First-principles data

compound, space group, method, result
monoclinic Zr4Se7S, #8, r2SCAN+D3(BJ), mean distance from S to its 3 nearest neighbours 2.567 Å; mean distance from Se to its 3 nearest neighbours 2.689 Å
monoclinic Zr4P2SeS3, #6, r2SCAN+D3(BJ), mean distance from S to its 3 nearest neighbours 2.565 Å; mean distance from Se to its 3 nearest neighbours 2.682 Å
monoclinic Hf2TiSeS5, #8, r2SCAN+D3(BJ), mean distance from S to its 3 nearest neighbours 2.503 Å; mean distance from Se to its 3 nearest neighbours 2.620 Å
Mo2SSe3, C2/m, r2SCAN+D3(BJ), mean distance from S to its 3 nearest neighbours 2.406 Å